Computed values

Hf(NEtMe)4 adsorbed on amorphous HfO2 with 6.7 OH per nm², coverage 0.42 per nm², intact by r2SCAN+rVV10 (remark: partly dissociated, with a bond stretched by over 18%; one small patch, and a learned potential made the glass; at best metastable, as a reacted form is lower in r2SCAN+rVV10) → shortest bond from adsorbate N to surface Hf 2.37 Å, shortest bond from adsorbate Hf to surface O 2.25 Å, largest change in Hf-N bond length on adsorption 0.383 Å, largest change in C-N bond length on adsorption 0.035 Å, largest change in C-H bond length on adsorption -0.017 Å